First-principles data

We ran rev-vdW-DF2//r2SCAN+rVV10 on ZrCl<sub>4</sub> adsorbed at the bare (0001) face of β-Si<sub>3</sub>N<sub>4</sub> (intact molecule, surface coverage 0.67 nm^-2) (remark: not checked against measurements; the surface is metastable, as it has a lower form) and found that its adsorption energy E<sub>ads</sub> (negative = exothermic) is -5.32 eV. When InMe3 adsorbed on hydroxylated bixbyite In2O3(111), with 3.4 bridging OH per nm² (intact molecule, surface coverage 0.56 nm^-2) is calculated with rev-vdW-DF2//r2SCAN+rVV10 (remark: not checked against measurements; at best metastable, as a reacted form is lower in r2SCAN+rVV10), the adsorption energy E<sub>ads</sub> (negative = exothermic) is -1.17 eV.